Calculations on the etch step (*Si)SiH3 → *SiH + SiH2(g) (SiH2 leaving; once the site has reacted with 2 H2) on Si0.5Ge0.5(100)-(2×1), with one H on each dimer atom (at the Si that starts bonded to H at 1.48, H at 1.48, H at 1.49 and Si at 2.35 Å, whose 1.48 Å bond breaks, whose 2.35 Å bond breaks, 1.22 nm² cell) with rev-vdW-DF2//r²SCAN+rVV10 (remark: r2SCAN+rVV10 missed its lab check on desorption; may include the relief of strain in an etched pit; one random arrangement of the alloy) yield a reaction energy for infinitely separated products of 2.56 eV. With HISS, we obtain for an S-for-N substitution at a dangling-bond N back-bonded to two Si, near the Si₃N₄/GaN interface on the polar faces (Si₃N₄/GaN interface #1 (Ga-polar, (0001)), 5.4 Å on the amorphous Si₃N₄ side) (remark: one site in one model; the glass itself may hold the carrier; the same calculation in HSE06 missed its lab check) a thermodynamic charge transition level ε(+1/0) referenced to the GaN valence band maximum of 0.79 eV. Calculations on a regular As-As bond with an added H atom near the Al₂O₃/As-terminated GaAs(001) interface (1.0 Å inside the GaAs from interface 1, where its top As-terminated (001) surface meets Al₂O₃) with HISS (remark: one site in one model; a metastable level in HSE06; includes a wider rearrangement of the stack; the same calculation in HSE06 missed its lab check) yield a thermodynamic charge transition level ε(+1/0) referenced to the GaAs valence band maximum of 0.50 eV. With PBEsol on rescaled r²SCAN geometries, we obtain for a bromine interstitial defect in Cu (Fm3̄m) (metastable kick-out configuration, Br on an Cu site with that Cu pushed out, coordinated by 9 Cu, Cu relaxed off-lattice, 0.53 Å from nearest ideal Cu site) (remark: not checked against measurements; the small cell strains the interstitial, raising its energy) a relative energy above the r2SCAN lowest-energy site, where Br has 6 Cu nearest neighbors and host Cu atoms are relaxed off their lattice sites, no ZPE of 0.09 eV.